Simulation summary

Formula  Symmetry  Theory  Volume, as a learned potential alone relaxes it [Å³ per atom]  Formation energy, as a learned potential alone relaxes it [eV per atom]  Energy above rivals, as a learned potential alone relaxes it [meV per atom]
Pb₃Ti₂V₂O₁₂  I4/mmm  a learned potential, which relaxed it where DFT didn't  13.07  -2.225  121